Calculated properties

* rock salt Al0.67Sc0.33N with Zn on 4.17% of the cation sites and Hf on 4.17% of the cation sites, stress-free, one quasi-random Al28Sc16Hf2Zn2N48 cell: HSE06 on r²SCAN+rVV10 geometries (remark: this method missed its lab check) computed band gap (counting any defect levels) 2.43 eV
* polar orthorhombic Hf0.5Zr0.5O2 with Ti substituting for 12.5% of the cations, (001) film biaxially strained by +2%, one Hf14Zr14Ti4O64 SQS, P reversal in 32 f.u., lowest path found, path unconstrained: HSE06 on r²SCAN+rVV10 geometries computed band gap (at the transition state) 4.68 eV
* Mg-W co-doped wurtzite AlN with 37.5% Mg and 12.5% W on the cation sites, zero external stress, random alloy modelled by one Al24Mg18W6N48 SQS: HSE06 on r²SCAN+rVV10 geometries (remark: this method missed its lab check) computed band gap (counting any defect levels) 0.88 eV
* perovskite BaTiO3 with 1 Ce for Ti in 8 formula units, stress-free, space group R3m: HSE06 on r²SCAN+rVV10 geometries (remark: not checked against measurements) computed band gap 4.11 eV